Computed values

- Co₃NiFe₈ (Pm3̄m, cubic): DFT-PBEsol average DOS within approximately ±0.4 eV of the Fermi level 0.887 states/eV per atom, spin polarization P close to the Fermi level -53.39 %, Voigt–Reuss–Hill shear modulus 22.30 GPa, Young's modulus (Voigt–Reuss–Hill average) 64.06 GPa, second-order elastic constant C11 209.5 GPa, second-order elastic constant C12 147.1 GPa